Computed values

With r2SCAN, we obtain for the tetragonal Hf3Si (100) surface (I4/mmm) (6.2-Å-thick slab) a work function φ of 4.00 eV.
Calculations on an isolated sheet of monoclinic NiNb2S6 (C2/m) (1-layer slab) with rVV10 yield a work function φ of 5.79 eV.